Simulation summary

formula & symmetry & functional & remark & magnetization M [μ_B/atom] \\
\hline
Fe8MgNb3 & P3m1 & r²SCAN & the magnetic order is undecided & 1.32 \\
As3AuSiSn2 & Cm & r²SCAN+rVV10 & - & 0.00 \\
CsCl-type LuPd & - & r²SCAN & - & 0.00 \\
Al2TiS4 & P-4m2 & HSE06+D3 & - & 0.00 \\
Cs2Se & Pnma & r²SCAN & - & 0.00 \\
Cl7TlYbZn & P-1 & r²SCAN & the magnetic order is undecided & 0.10 \\
GaHf3N5 & C2/m & r²SCAN & - & 0.00 \\
CuF7OSn & C2/m & r²SCAN+rVV10 & - & 0.00 \\